| formula | space group | functional | result |
|---|---|---|---|
| CoSnY | Pnma | DFT-r2SCAN | elastic stiffness C44 61.1 GPa; elastic stiffness C55 54.9 GPa; elastic stiffness C66 55.9 GPa |
| FNiSb | Pmmn | DFT-r2SCAN | elastic stiffness C11 120 GPa; elastic stiffness C12 110 GPa; elastic stiffness C13 28.0 GPa; elastic stiffness C22 163 GPa; elastic stiffness C23 18.6 GPa; elastic stiffness C33 347 GPa |